DFT results

Task: estimate the GGA-PBE result for trigonal HgZnSeTe (P3m1, #156).
Answer: frequency of the lowest Γ-point optical mode (negative values denote imaginary frequencies) 28.83 cm⁻¹

Task: estimate the r2SCAN meta-GGA result for rhombohedral ordered In<sub>2</sub>S<sub>1.5</sub>Se<sub>1.5</sub> (R32, #155).
Answer: frequency of the lowest Γ-point optical mode (negative values denote imaginary frequencies) 53.62 cm⁻¹

Q: What does optB86b-vdW give for cubic CoFeVGe (F-43m, #216) (remark: doubtful: it includes the strain energy of another functional's geometry)?
A: The enthalpy of formation is -0.29 eV atom⁻¹.

Task: estimate the optB88-vdW result for trigonal ordered Ga<sub>0.5</sub>Al<sub>0.5</sub>N (P3m1, #156).
Answer: electron effective mass m* 0.24 m₀

Task: estimate the r2SCAN meta-GGA result for cubic ordered Hf<sub>0.75</sub>Zr<sub>0.25</sub>O<sub>2</sub> (Pm-3m, #221).
Answer: enthalpy of formation -3.82 eV atom⁻¹

Q: What does EAM (force field) give for orthorhombic NiPd<sub>3</sub>Co<sub>4</sub> (Amm2, #38) (-2% (001) biaxial strain)?
A: The mean atomic volume is 12.5 Å^3/atom.

Q: What does DFT-LDA give for ScInGa2O6 (R3) (-1.5% biaxial strain in the (0001) plane, other dimensions held)?
A: The ⟨d<sub>NN</sub>⟩ is 1.935 Å, the minimum first-shell distance around O is 1.907 Å and the largest O–ligand distance in the first coordination shell is 2.222 Å.

Q: What does r2SCAN meta-GGA give for monoclinic NiPd<sub>2</sub>HfSi<sub>4</sub> (Pm, #6)?
A: The mean distance d<sub>avg</sub> of the 10 nearest atoms from the Pd site is 2.729 Å.

Q: What does PBE+D3(BJ) give for tetragonal CuI?
A: The mass density is 6.289 g/cm3, the ⟨d<sub>NN</sub>⟩ is 2.646 Å, the lattice parameter a is 4.023 Å, the c is 6.215 Å and the closest interatomic contact involving copper is 2.646 Å.
In the lab, CuI (marshite, γ, sphalerite type, F-43m) shows a density of 5.68 g/cm³.

Task: estimate the WC+SOC result for hexagonal PdLi (P-6m2, #187) ((10-10)-plane biaxial strain: +3%, cell clamped out of plane).
Answer: mean density of states in a window of roughly ±0.2 eV centred on E<sub>F</sub> 0.339 states/eV per atom and ⟨v<sub>F</sub>⟩ 7.182 10⁵ m/s

Task: estimate the GGA-PBE result for rhombohedral ordered Mg<sub>0.4</sub>Zn<sub>0.6</sub>S (R3m, #160) ((0001)-plane biaxial strain: +3%, cell clamped out of plane).
Answer: m<sub>h</sub>* (harmonic average over directions) 0.536 m₀

Q: What does MACE-MPA-0 (machine-learned potential) give for monoclinic ScMg<sub>4</sub>RbAs<sub>4</sub> (P2/m, #10)?
A: The enthalpy of formation is -0.65 eV atom⁻¹.

Task: estimate the GGA-PBEsol result for AgCuAl (Imm2) (at 3 GPa).
Answer: mean density of states in a window of roughly ±0.2 eV centred on E<sub>F</sub> 0.221 states/eV per atom and ⟨v<sub>F</sub>⟩ 11.02 10⁵ m/s

Q: What does GGA-PBEsol give for rhombohedral Li<sub>2</sub>Na<sub>2</sub>SSe (R3m, #160) (remark: without LO-TO splitting)?
A: The highest Γ-point phonon frequency is 303 cm⁻¹.

Task: estimate the DFT-LDA result for Ba2YNbO6 (Fm-3m) (-1% biaxial strain in the (111) plane) (remark: doubtful: the result may have an error that comes from the set-up or the analysis).
Answer: electron effective mass m* 0.64 m₀

Task: estimate the DFT-LDA result for Li2NbSe2 (P-4m2) (on the lattice of Li2CrSe2).
Answer: mean density of states in a window of roughly ±0.2 eV centred on E<sub>F</sub> 1.054 states/eV per atom

Q: What does GGA-PBE give for tetragonal PtCoSi<sub>4</sub> (I4<sub>1</sub>/amd, #141) (in the CoNiSi<sub>4</sub> lattice)?
A: The mean density of states in a window of roughly ±0.4 eV centred on E<sub>F</sub> is 0.187 states/eV per atom.

Q: What does GGA-PBEsol give for monoclinic Be<sub>3</sub>HgS<sub>4</sub> (Pm, #6) (at 4.5 gigapascals)?
A: The lattice parameter a is 5.877 Å, the cell length b is 3.463 Å, the c is 6.218 Å, the mass density is 4.670 g/cm3 and the ⟨d<sub>NN</sub>⟩ is 2.110 Å.

Task: estimate the PET-OMat-S (machine-learned potential) result for YAlAs2 (P4/mmm).
Answer: mean atomic volume 22.6 Å^3/atom

Task: estimate the PET-OMat-S (machine-learned potential) result for IrRhCu6 (P-6m2) (+0.8% biaxial strain in the (0001) plane).
Answer: mean atomic volume 12.7 Å^3/atom

Q: What does r2SCAN meta-GGA give for tetragonal ordered Hf<sub>0.5</sub>Ti<sub>0.5</sub>O<sub>2</sub> (P4/mmm, #123)?
A: The calculated VBM–CBM gap is 1.71 eV.
In the lab, Hf0.5Ti0.5O2 (orthorhombic, Pbcn) shows an optical gap of 3.42 eV (film, as deposited, indirect allowed transition, XPS Hf:Ti 0.48:0.52, optical absorption).

Q: What does r2SCAN meta-GGA give for chalcopyrite In<sub>0.5</sub>Ga<sub>0.5</sub>P?
A: The calculated smallest valence-to-conduction band gap at the same k-point is 1.693 eV.
When In0.5Ga0.5P (alloy, F-43m) is measured, the band gap is 1.9 eV (298 K, direct, random alloy (disordered Ga/In)).

Task: estimate the GGA-PBEsol result for orthorhombic InCsCl<sub>2</sub> (Cmcm, #63).
Answer: frequency of the lowest Γ-point optical mode (negative values denote imaginary frequencies) -54.66 cm⁻¹

Q: What does EAM (force field) give for monoclinic Mo<sub>4</sub>TaTi (P2/m, #10) (-1.5% (001) biaxial strain)?
A: The strain-induced change in total energy is 8.807 meV atom⁻¹ and the average in-plane stress (tensile positive) is -5.840 GPa.

Task: estimate the GGA-PBEsol result for trigonal ordered Cd<sub>0.5</sub>Zn<sub>0.5</sub>Te (P3m1, #156).
Answer: electron effective mass m* 0.07 m₀

Task: estimate the r2SCAN meta-GGA result for a freestanding sheet of ordered InTe<sub>0.5</sub>Se<sub>0.5</sub> (biaxial strain ε<sub>∥</sub> = +2%).
Answer: m<sub>h</sub>* (harmonic average over directions) 0.650 m₀, strain-induced change in total energy 4.320 meV atom⁻¹ and average in-plane stress (tensile positive) 0.607 N/m

Q: What does DFT-LDA give for rutile-type IrO<sub>2</sub> (+2% [001] uniaxial strain, lateral dimensions fixed)?
A: The mean density of states in a window of roughly ±0.2 eV centred on E<sub>F</sub> is 0.460 states/eV per atom, the strain-induced change in total energy is 9.444 meV atom⁻¹ and the longitudinal stress in uniaxial tension (+) or compression (−) is 14.29 GPa.

Q: What does GGA-PBE give for tetragonal NiNb<sub>2</sub>C<sub>2</sub> (P4/mbm, #127)?
A: The calculated E<sub>CBM</sub> − E<sub>VBM</sub> over the mesh k-points only (may exceed the true E<sub>g</sub>, taken as 0 if below 0.1 eV) is 0.00 eV.

Task: estimate the PET-OMAD-S (machine-learned potential) result for Ti5Mo2C3N4 (Imm2) (-3% biaxial strain in the (100) plane).
Answer: strain-induced change in total energy 31.92 meV atom⁻¹ and average in-plane stress (tensile positive) -18.46 GPa

Q: What does MACE-MPA-0 (machine-learned potential) give for Cu2CaSnSe4 (I-42m)?
A: The K<sub>0</sub> is 47 GPa.

Q: What does GGA-PBEsol give for rhombohedral NbHfCN (R3m, #160)?
A: The mass density is 10.97 g/cm3, the ⟨d<sub>NN</sub>⟩ is 2.228 Å, the lattice parameter a is 3.164 Å, the c is 15.58 Å and the mean distance d<sub>avg</sub> of the 6 nearest atoms from the Hf site is 2.248 Å.

Q: What does GGA-PBEsol give for tetragonal MgF<sub>2</sub> (-2.4% (001) biaxial strain)?
A: The static dielectric constant κ is 5.5.
In the lab, unstrained MgF2 (P42/mnm) shows a static permittivity of 5.5.